Computed values

Q: What does HSE06 give for oxygen vacancy (V_O) close to the interface between amorphous La2O3 and amorphous HfO2 (distance to interface 1 = 5.4 Å, in a-HfO2, Hf coordination number 3) (remark: one site in one model; a metastable level; the glass itself may hold the carrier; the carrier is trapped on other atoms nearby; this method missed its lab check; includes rebonding)?
A: The ε_vert(-1→0) − E_VBM(a-La2O3) is 3.39 eV, the relaxation energy after the vertical transition from charge -1 to 0 is 1.08 eV and the mass-weighted displacement ΔQ between charge states 0 and -1 is 4.7 amu^½ Å.